Calculated properties

Within DFT-PBEsol, W2Mo2Ge3Si5 (Pm) (+3% uniaxial strain along [010], other dimensions held) is found to have an energy relative to the unstrained cell of 16.17 meV/atom and a uniaxial stress, positive in tension of 12.10 GPa.

Within DFT-PBEsol, Ta2WC3 (C2/m) (+1.2% uniaxial strain along [010]) (remark: doubtful) is found to have an energy relative to the unstrained cell of 2.105 meV/atom.

TiNb2HfSi4 (R3m, No. 160) was studied in vdW-DF-cx, where its density of states within about 0.2 eV of the Fermi level equals 0.641 states/eV per atom.

KLaTi2O6 (Fm-3m) was studied in DFT (LDA), where its volume equals 11.4 Å³/atom.

AsBNP (P3m1, No. 156) was studied in PET-OMat-S (machine-learned potential), where its lowest optical phonon at the zone centre (negative if imaginary) equals 115.7 cm⁻¹.

SnGe3HfSiAs8 (Pm, No. 6) was studied in PET-OMAD-S (machine-learned potential), where its volume equals 25.4 Å³/atom.

MnNa5O4 (Pmn2_1, No. 31) (nonmagnetic calculation) was studied in TPSS, where its theoretical band gap equals 0.00 eV.

AlAuZnO4 (R3m, No. 160) (pressurized to 4 GPa) was studied in PET-OMat-S (machine-learned potential), where its volume equals 11.4 Å³/atom.